First-principles data

The reaction Hf(hfac)4* → Hf vacancy + Hf(hfac)4(g) at a top Hf atom (originally bonded to 6 F; already out on the surface, 6.3 Å from its lattice site) on fluorinated m-HfO2(-111), F areal density 18.3 × 10¹⁴ cm⁻² (restructured surface, 1.31 nm² supercell) was studied in r2SCAN+rVV10 (remark: not checked against measurements; crowded by its periodic images; the surface has many rebuilt forms, and lower ones may exist; the surface is metastable, as it has a lower form), where its energy required for desorption of the etch product equals 2.83 eV.
Within r2SCAN+rVV10, the reaction Al(N2H4)* + 3 F* → AlF3(N2H4)(g) at the added Al atom (originally bonded to 5 F) on α-AlF3(01-12) with a single AlF3 ad-unit (1.92 nm² slab cell) (remark: not checked against measurements; a state may be metastable) is found to have an energy required for desorption of the etch product of 3.85 eV.
Within r2SCAN+rVV10, the reaction Ga(HCOO)3* → Ga(HCOO)3(g) at the added Ga atom (originally bonded to 6 F) on GaF3(01-12) with one added GaF3 unit (2.01 nm² cell) (remark: not checked against measurements; a state is an ion pair, not a neutral adsorbed molecule; a state may be metastable) is found to have an energy required for desorption of the etch product of 3.55 eV.
Within r2SCAN+rVV10, the reaction Ca(NMe2)2* → Ca vacancy + Ca(NMe2)2(g) at a top Ca atom (originally bonded to 7 F) on (111)-oriented CaF2 surface (1.52 nm² slab cell) (remark: not checked against measurements; a state may be metastable) is found to have an energy required for desorption of the etch product of 5.52 eV.
Within ωB97M-V//r2SCAN+rVV10, the reaction Sn(CF3COO)2* + 2 F* → Sn vacancy + SnF2(CF3COO)2(g) at a top Sn atom (originally bonded to 6 F) on (001)-oriented SnF4 surface (1.65 nm² slab cell) (remark: not checked against measurements; a state may be metastable) is found to have an energy required for desorption of the etch product of 3.47 eV.
Within r2SCAN+rVV10, the reaction Hf(acnac)* + 3 Cl* → Hf vacancy + HfCl3(acnac)(g) (acnac = 4-iminopent-2-en-2-olate) at a top Hf atom (originally bonded to 4 O and 3 Cl) on chlorinated monoclinic HfO2(-111), with 9.2 Cl per nm² (1.31 nm² cell) (remark: not checked against measurements; includes the strain of a crowded layer; may include a rearrangement of the surface) is found to have an energy required for desorption of the etch product of 2.30 eV.
Within ωB97M-V//r2SCAN+rVV10, the reaction Zr(tfac)4* → Zr vacancy + Zr(tfac)4(g) (tfac = trifluoroacetylacetonate) at a top Zr atom (originally bonded to 6 F) on β-ZrF4(100) surface (1.54 nm² slab cell) (remark: not checked against measurements; a state may be metastable; crowded by its periodic images) is found to have an energy required for desorption of the etch product of 3.38 eV.
The reaction Zr(CF3COO)* + 3 F* → ZrF3(CF3COO)(g) at the added Zr atom (originally bonded to 6 F) on β-ZrF4(100) plus one ZrF4 formula unit (1.54 nm² slab cell) was studied in rev-vdW-DF2//r2SCAN+rVV10 (remark: not checked against measurements), where its energy required for desorption of the etch product equals 1.97 eV.